crystal & symmetry & case & method & remark & result \\
\hline
(110)-oriented ScZrRuAg surface & P4mm & 6.7 Å film & GGA-PBEsol & - & DOS within ~0.2 eV of E_F 0.734 states/eV per atom \\
Sr4Zn3Ga & Pmm2 & neutral Zn vacancy (site 1 of 3), 32-atom cell & r²SCAN & - & largest displacement magnitude among host-lattice atoms 0.160 Å \\
rhombohedral LaCuO₃ & - & Cd dopant on a Cu site, 25% Cd & GGA-PBEsol & - & DOS within ~0.4 eV of E_F 0.282 states/eV per atom \\
Lu₄Sc₂IrO₁₂ & P1 & - & r2SCAN+D3(BJ) & - & maximum local spin moment 1.363 Bohr magnetons; excess enthalpy over a mechanical mixture of R3̄ Sc₆IrO₁₂ and R3̄ Lu₆IrO₁₂ 5.175 meV per atom \\
(110)-oriented Ti₅Rh₄Pt surface & P4/mmm & 8.2 Å film & WC & doubtful: it includes the strain energy of another functional's geometry & surface energy σ 2.3 J/m^2 \\
NbNi₂Al & P6₃/mmc & neutral Al vacancy defect, 32-atom cell & GGA-PBEsol & - & DOS within ~0.4 eV of E_F 0.649 states/eV per atom \\
Mg₃ZrPt₂ & Pmc2₁ & - & PET-OMat-S (machine-learned potential) & - & isotropic shear modulus μ (Hill approximation) 20.92 GPa; E_VRH 58.24 GPa; Voigt-Reuss-Hill Poisson ratio ν_VRH 0.392; speed of sound (longitudinal, polycrystalline) 3.816 km/s; transverse acoustic velocity v_T in polycrystalline form 1.609 km/s; Debye characteristic temperature from elastic data 203.1 K \\
(001)-oriented Ru₂Rh₃Pt₄ surface & C2/m & 11.6 Å film & GGA-PBEsol & - & DOS within ~0.2 eV of E_F 1.249 states/eV per atom \\
Ru3Ta3Ni2 & P4mm & - & r2SCAN+rVV10 & - & DOS within ~0.4 eV of E_F 1.007 states/eV per atom \\
TiRhPtZn & I4̄m2 & Mn dopant on a Rh site, 12.5% Mn & r2SCAN+rVV10 & - & DOS within ~0.4 eV of E_F 0.396 states/eV per atom; spin polarization ratio near the Fermi energy -7.42 %; net spin magnetic moment per cell 2.74 Bohr magnetons; maximum local spin moment 3.712 Bohr magnetons \\
CuIn₂PSe₂ & I4̄m2 & - & r²SCAN & - & E_form -0.5 eV/atom \\
(100)-oriented Ti₅Si surface & Cmmm & 7.8 Å film & GGA-PBEsol & - & DOS within ~0.2 eV of E_F 1.428 states/eV per atom \\
AlIn₂Ga₃PAs₅ & R3 & - & HSE & - & volumetric mass density 4.994 g cm⁻³; ⟨d_NN⟩ 2.468 Å; a-axis lattice constant 7.057 Å; unit cell dimension c 20.16 Å; mean interatomic distance between indium and its 4 nearest neighbouring atoms 2.593 Å; mean interatomic distance between aluminum and its 4 nearest neighbouring atoms 2.430 Å \\
Cs₃KAg₂SbAs & Pm & - & HSE & - & isotropic shear modulus μ (Hill approximation) 6.20 GPa; E_VRH 16.45 GPa; excess enthalpy over a mechanical mixture of Pm Cs₃KAg₂Sb₂ and Pm Cs₃KAg₂As₂ -3.120 meV per atom; Voigt-Reuss-Hill Poisson ratio ν_VRH 0.328; speed of sound (longitudinal, polycrystalline) 2.303 km/s; transverse acoustic velocity v_T in polycrystalline form 1.166 km/s \\
CoFe & P6̄m2 & - & PBEsol+DMFT & - & largest screened d-shell local moment in the paramagnetic phase 1.558 Bohr magnetons; highest instantaneous on-site magnetic moment of the d electrons 2.296 Bohr magnetons \\
ZrAl3 & C2/m & neutral Al vacancy (site 1 of 3), 32-atom cell, Al-rich & r²SCAN & - & formation energy E_f 2.0 eV \\
Li₃BaNb₄O₁₂ & Im3̄ & neutral O vacancy defect, 40-atom cell, from the pure elements & r²SCAN & - & formation energy E_f 6.4 eV \\
CaPt₃B & P4mm & - & r²SCAN & doubtful & DOS within ~0.4 eV of E_F 0.345 states/eV per atom \\
Fe₅Si & Cmmm & - & PET-OMat-S (machine-learned potential) & without LO-TO splitting & ω_max(Γ) 344 cm⁻¹ \\
In₄Al₂NP₅ & Pm & neutral P interstitial, 24-atom cell & GGA-PBEsol & doubtful: the cell isn't fully relaxed & net spin magnetic moment per cell 0.626 Bohr magnetons; maximum local spin moment 0.090 Bohr magnetons \\
BaCaIr2N2 & P-4m2 & Sr substituting for Ca, 1 in 4 & rev-vdW-DF2 & doubtful: it includes the strain energy of another functional's geometry & substitutional energy 0.3 eV \\
(100)-oriented Ti₆CoCu surface & I4/mmm & 10.5 Å film & N12 & doubtful: it includes the strain energy of another functional's geometry & surface energy σ 2.0 J/m^2 \\
(001)-oriented Ta₂Nb₂Mn surface & I4/mmm & 8.1 Å film & GGA-PBEsol & - & WF 4.1 eV \\
In₂PAs & Pca2₁ & neutral P vacancy defect, 32-atom cell, from the pure elements & HSE & doubtful: it includes the strain energy of another functional's geometry & formation energy E_f 2.0 eV \\
Y₂CoNi₃As₄ & C222 & Sn dopant on an As site (site 3 of 3), 1 in 12 & r2SCAN+rVV10 & - & DOS within ~0.4 eV of E_F 0.348 states/eV per atom; spin polarization ratio near the Fermi energy 1.56 %; net spin magnetic moment per cell 4.146 Bohr magnetons; maximum local spin moment 1.387 Bohr magnetons \\
MoSn2 & I4/mcm & Ge substituting for Sn, 1 in 16 & r²SCAN & - & substitutional energy 0.2 eV \\
CuInSnSe₄ & Imma & - & GGA-PBEsol & - & mean atomic volume 24 Å³ per atom \\
Cd₂HgTe₃ & Pmn2₁ & - & HSE & - & mean atomic volume 35 Å³ per atom \\
Sn₅Te₇ & P3̄m1 & In dopant on a Sn site (site 2 of 3), 1 in 15 & HSE & - & DOS within ~0.4 eV of E_F 0.406 states/eV per atom \\
ScZrRuIr & F4̄3m & - & GGA-PBEsol & - & DOS within ~0.4 eV of E_F 0.332 states/eV per atom \\
(110)-oriented CoNiZnGe surface & F4̄3m & 8.1 Å film & HSE & doubtful: it includes the strain energy of another functional's geometry & surface energy σ 1.2 J/m^2 \\
(111)-oriented YbPt₃ surface & Pm3̄m & 4.7 Å film & HSE & doubtful & DOS within ~0.2 eV of E_F 0.731 states/eV per atom \\